First-principles data

## 2H-SiGe, -4.5% strain along the [11-20] axis, no transverse cell relaxation
Tersoff (force field) results
E_strained − E_unstrained: 23.10 meV per atom
uniaxial stress (tension positive): -7.824 GPa

## rock-salt AgF [Fm-3m], +1.5% biaxial strain in the (001) plane
PET-MAD-S 1.6 (machine-learned potential) results
E_strained − E_unstrained: 1.441 meV per atom
avg. in-plane stress (+ = tension): 0.915 GPa

## Br6 Cs2 Se1 [Fm-3m], +2.4% strain along the [111] axis, no transverse cell relaxation
PBE+D3 results
E_strained − E_unstrained: 1.451 meV per atom
uniaxial stress (tension positive): 0.510 GPa

## CoSbS [P213], -1% uniaxial strain along [001]
PET-OMAD-S (machine-learned potential) results
E_strained − E_unstrained: 1.247 meV per atom
uniaxial stress (tension positive): -2.513 GPa

## high-temperature V3O5 [C2/c], (001) biaxial strain, ε = -1%
CHGNet 0.3.0 (machine-learned potential) results
E_strained − E_unstrained: 0.888 meV per atom
avg. in-plane stress (+ = tension): -1.414 GPa

## Cu1 La1 Ni4 [P-6m2], uniaxial strain ∥ [0001]: +0.5%
CHGNet 0.3.0 (machine-learned potential) results
E_strained − E_unstrained: 0.149 meV per atom
uniaxial stress (tension positive): 0.644 GPa

## Li1 Na1 Nb1 O6 Ta1 [R3], (0001) biaxial strain, ε = +2.4%
PET-MAD-S 1.6+D3(BJ) (machine-learned potential) results
E_strained − E_unstrained: 9.017 meV per atom
avg. in-plane stress (+ = tension): 5.096 GPa

## SnGe4SiN8 [C2/m], +2.4% biaxial strain in the (010) plane
PET-OMAD-S (machine-learned potential) results
E_strained − E_unstrained: 18.75 meV per atom
avg. in-plane stress (+ = tension): 11.47 GPa